Calculated properties

Formula & Space group & Theory & Atomic volume [Å³ per atom] \\
\hline
Rb$_3$K$_2$LiBi$_2$ & R-3m, no. 166 & PET-OMat-S+D3(BJ) (machine-learned potential) & 40.2 \\
Mg$_3$NiO$_4$ & Cmmm, no. 65 & HSE & 9.2 \\
FeCoPtAu$_5$ & Pmm2, no. 25 & EAM (force field) & 15.2 \\
CaAgTeBr & R-3m, no. 166 & r²SCAN+D3(BJ) & 29.1 \\